| Compound | System | Functional | Remark | Energy difference ΔE with respect to H at the surface adsorption site [eV] |
|---|---|---|---|---|
| interstitial hydrogen just below the palladium (111) surface | least strongly bound atom of the H adlayer (10.1 nm⁻², 6 per cell), lowest-energy site at a depth of 2.15 to 4.3 Å, other adatoms remaining on the surface | r2SCAN+rVV10 on rescaled rev-vdW-DF2 geometries | the same calculation in rev-vdW-DF2 missed its lab check on pure metals | 0.49 |
| subsurface H_i beneath Ni/Si-terminated NiSi(010) | axis convention b < a < c, 10.4 H atoms per nm² (6 per cell), most weakly bound atom in the most stable site within the top 2.15 Å below the surface, other atoms of the layer left on the surface | RPBE on rescaled rev-vdW-DF2 geometries | the same calculation in rev-vdW-DF2 missed its lab check on pure metals | 0.85 |